## BaPbHf2S6 (space group Pmn21)
HSEsol results
average volume per atom: 23.2 Å³ per atom

## Sn₂BNSe₂ (space group No. 4)
r2SCAN+rVV10 results
average volume per atom: 23.1 Å³ per atom